ordered Sr0.5Ca0.5NbO3 (Pmn2_1, orthorhombic); SevenNet-0 (machine-learned potential); formation energy per atom -2.8 eV atom⁻¹
CdSrK2Sb2 (P-4m2, tetragonal); PET-OMAD-S (machine-learned potential); shear modulus (VRH average) 10.74 GPa; E_Hill 27.34 GPa; C11 37.12 GPa; C12 12.40 GPa; C13 12.27 GPa; C33 33.10 GPa
Zr4P (Pm-3m, cubic); RPA@r²SCAN; formation energy per atom -0.3 eV atom⁻¹
LuNi2 Laves phase (Fd-3m); optPBE-vdW; lowest optical-branch frequency at the BZ center (negative for an imaginary mode) 108.1 cm-1